Within DFT (PBEsol), neutral Si on the Mg site (SiMg) in NiMgSi (space group No. 129) (48 atoms per supercell) is found to have a density of states within about 0.4 eV of the Fermi level of 0.493 states/eV per atom.

Cu2SiTe4 (space group No. 121) was studied in WC, where its density of states within about 0.4 eV of the Fermi level equals 0.562 states/eV per atom.

Within r2SCAN+D3(BJ), a Bi-for-Ti substitution (BiTi) in TiHfSe3Te (space group No. 11) (site fraction 1/4) (remark: doubtful: the average over energy may be far from the value at the Fermi level itself, and can even change the other way) is found to have a density of states within about 0.4 eV of the Fermi level of 0.275 states/eV per atom.

Se substituting for As in InAl3N3As (space group Pm) (1 in 4) was studied in mTASK, where its density of states within about 0.4 eV of the Fermi level equals 0.084 states/eV per atom.

Sb substituting for Ge (site 3 of 3) in ScMn6Ge6 (space group P6/mmm) (1 in 18) was studied in HSE03 (remark: doubtful: the cells may be in different spin or electronic states, so their differences needn't come from the stated change), where its density of states within about 0.4 eV of the Fermi level equals 0.451 states/eV per atom, its spin polarisation near the Fermi level equals -34.04 %, its net spin moment of the cell equals 53.71 μB and its largest spin moment on one atom equals 3.523 μB.

Within BEEF-vdW, PtRhY (space group No. 74) is found to have a density of states within about 0.4 eV of the Fermi level of 0.752 states/eV per atom.

Within HISS, a Si-for-Ga substitution (SiGa) (14-fold site) in Ga3CoSc (space group No. 221) (site fraction 1/18) is found to have a density of states within about 0.4 eV of the Fermi level of 0.282 states/eV per atom.

Within r2SCAN+SOC, a neutral Al vacancy (VAl) (site 1 of 4) in Al2InN2As (space group No. 8) (36 atoms per supercell) (remark: doubtful: a label or description may not fit the structure that was computed) is found to have a density of states within about 0.4 eV of the Fermi level of 0.118 states/eV per atom.

Within hybrid DFT (HSE06), GaPdMg (space group No. 62) is found to have a density of states within about 0.4 eV of the Fermi level of 0.261 states/eV per atom.

A La-for-Sc substitution (LaSc) (14-fold site) in Sc3CAs (space group No. 63) (doped with 5.56% lanthanum) was studied in optPBE-vdW, where its density of states within about 0.4 eV of the Fermi level equals 0.783 states/eV per atom.

Within HISS, MoVTi6C4 (space group No. 160) is found to have a density of states within about 0.4 eV of the Fermi level of 0.497 states/eV per atom.

Within DFT (PBEsol), PtNi3 (space group I4/mmm) is found to have a density of states within about 0.4 eV of the Fermi level of 1.475 states/eV per atom, a spin polarisation near the Fermi level of -53.17 % and a largest spin moment on one atom of 0.732 μB.

A neutral C vacancy (Vac(C)) (next to 4 Hf and 2 V) in TaHf4VC6 (space group No. 1) (36 atoms per supercell) was studied in hybrid DFT (HSE06), where its density of states within about 0.4 eV of the Fermi level equals 0.200 states/eV per atom.

Within DFT (PBEsol), a C-for-B substitution (CB) (9-fold site) in Fe3B4 (space group No. 71) (site fraction 1/20) is found to have a density of states within about 0.4 eV of the Fermi level of 0.642 states/eV per atom, a spin polarisation near the Fermi level of -31.69 %, a net spin moment of the cell of 15.88 μB and a largest spin moment on one atom of 1.244 μB.

CuBaF6 (space group No. 166) was studied in DFT (r2SCAN), where its density of states within about 0.4 eV of the Fermi level equals 0.348 states/eV per atom, its spin polarisation near the Fermi level equals 88.24 % and its largest spin moment on one atom equals 0.607 μB.

Within mBEEF, a neutral Sc vacancy (VSc) in HfSc2Mg (space group No. 123) (48 atoms per supercell) is found to have a density of states within about 0.4 eV of the Fermi level of 0.976 states/eV per atom.

A neutral Pt vacancy (site 6 of 7) in Pt11In5 (space group P2/m) (32-atom cell) was studied in hybrid DFT (HSE06), where its density of states within about 0.4 eV of the Fermi level equals 0.341 states/eV per atom.

Neutral Ru on the Ge site (RuGe) in GaZn2Ru4Ge (space group No. 123) (32 atoms per supercell) was studied in DFT (PBEsol), where its density of states within about 0.4 eV of the Fermi level equals 1.072 states/eV per atom.

Nb2W2CN3 (space group P3m1) was studied in hybrid DFT (HSE06), where its density of states within about 0.4 eV of the Fermi level equals 0.218 states/eV per atom.

Zn2Al13Ga9Sr6 (space group No. 5) (intermediate defect pair) was studied in DFT (PBEsol), where its density of states within about 0.4 eV of the Fermi level equals 0.258 states/eV per atom.

Cu2Au8Mn (space group No. 12) was studied in DFT (PBEsol), where its density of states within about 0.4 eV of the Fermi level equals 0.317 states/eV per atom, its spin polarisation near the Fermi level equals -7.04 % and its largest spin moment on one atom equals 4.023 μB.

Se substituting for S (3-fold site) in SrMo6S8 (space group R-3) (1 in 16) was studied in OFR2, where its density of states within about 0.4 eV of the Fermi level equals 0.505 states/eV per atom.

Within DFT (LDA), neutral Ta on the Nb site (TaNb) in Rh3Nb2Ta (space group No. 123) (24 atoms per supercell) is found to have a density of states within about 0.4 eV of the Fermi level of 0.809 states/eV per atom.

A neutral Fe vacancy (VFe) in Co2FeHf3 (space group No. 164) (36 atoms per supercell) was studied in DFT (r2SCAN), where its density of states within about 0.4 eV of the Fermi level equals 0.474 states/eV per atom, its spin polarisation near the Fermi level equals 41.18 %, its net spin moment of the cell equals 11.42 μB and its largest spin moment on one atom equals 1.370 μB.

Cu3PtY4 (space group No. 25) was studied in HISS+SOC, where its density of states within about 0.4 eV of the Fermi level equals 0.566 states/eV per atom.

Within DFT (r2SCAN), a Ni-for-Ir substitution (NiIr) in InRhIrZr (space group No. 119) (site fraction 1/8) is found to have a density of states within about 0.4 eV of the Fermi level of 0.354 states/eV per atom.

K2NbRuO6 (space group Fm-3m) was studied in DFT (r2SCAN), where its density of states within about 0.4 eV of the Fermi level equals 0.468 states/eV per atom.

Within DFT (PBEsol), Al substituting for Pt (site 3 of 4) in NbPt3 (space group P21/m) (1 in 24) is found to have a density of states within about 0.4 eV of the Fermi level of 0.511 states/eV per atom.

A neutral Cu vacancy (VCu) (next to 6 Cu and 6 Pt) in Cu3Pt2 (space group No. 84) (40 atoms per supercell) was studied in DFT (r2SCAN), where its density of states within about 0.4 eV of the Fermi level equals 0.626 states/eV per atom.

Within DFT (r2SCAN), a Zn-for-Al substitution (ZnAl) in Al2Au5 (space group No. 2) (site fraction 1/8) is found to have a density of states within about 0.4 eV of the Fermi level of 0.274 states/eV per atom.

Within vdW-DF2, Mg12B23C (space group R32) (far pair) is found to have a density of states within about 0.4 eV of the Fermi level of 0.212 states/eV per atom.

Within DFT (r2SCAN), Pt substituting for Au (site 1 of 2) in AuCuSn2 (space group P-1) (1 in 6) is found to have a density of states within about 0.4 eV of the Fermi level of 0.324 states/eV per atom.